First-principles data

Formula & Symmetry & Case & Theory & Remark & Result \\
\hline
RbCN & R3m & - & DFT (r2SCAN) & - & median optical transition energy 10.97 eV \\
GaVO4 & I-4 & - & DSH & - & median optical transition energy 11.60 eV \\
zinc-blende BP & - & - & hybrid DFT (HSE06) & - & median optical transition energy 7.220 eV; hole effective mass (harmonic mean over directions) 0.270 m_e \\
InAl2NAsP & Pc & 2 + 2 superlattice & EV93 & doubtful: so small a gap may close between the k-points & median optical transition energy 4.849 eV \\
MgZnC & P4/nmm & 3/3 SL & DFT (PBEsol) & - & median optical transition energy 4.114 eV \\
Ga2S2Te & I4_1md & - & DFT (r2SCAN) & - & median optical transition energy 5.639 eV \\
ordered ZnSe0.25Te0.75 & R3m & - & hybrid DFT (HSE06) & - & median optical transition energy 5.601 eV \\
ordered Zn0.5Cd0.5S0.5Se0.25Te0.25 & C2 & 1/1 SL & DFT (r2SCAN) & - & median optical transition energy 5.577 eV \\
Mg2PN3 & Cmc2_1 & - & hybrid DFT (HSE06) & - & median optical transition energy 10.81 eV \\
PbSe2 & Pnnm & - & r2SCANh & - & median optical transition energy 4.154 eV \\
LaYAl2O6 & P4/mmm & 1/1 SL & rSCAN & - & median optical transition energy 9.404 eV \\
LaAgO3 & Ama2 & - & PBEsol0 & - & median optical transition energy 7.428 eV \\